Computed values

crystal & symmetry & system & theory & remark & result \\
\hline
Ba1 O4 Sr1 & Pmn2$_{1}$ & - & DFT-r2SCAN & - & hole effective mass m$_{h}$* harmonically averaged over directions 2.323 m₀ \\
tetrataenite (NiFe) & - & (101) facet, thickness t = 10.1 Å & DFT-PBE & doubtful: it includes the strain energy of another functional's geometry & surface energy 2.42 J/m2 \\